Formula; Space group; Method; Atomic volume [Å3/atom]
cubic TlHg₂UF₆ (thallium mercury uranium fluoride); Fm3̄m, #225; r²SCAN+U; 23.7